full-Heusler Co₂MnAl, (110) surface / r2SCAN / work function Φ 4.73 eV
La₂IrGe (space group P2₁/m, monoclinic), (102̄) surface / r2SCAN / work function Φ 2.87 eV
Co₂GaAl (space group P4/mmm, tetragonal), (102) surface / r2SCAN / work function Φ 4.64 eV
Th₅C₄F (space group C2/m, monoclinic), (201) surface / r2SCAN / work function Φ 2.25 eV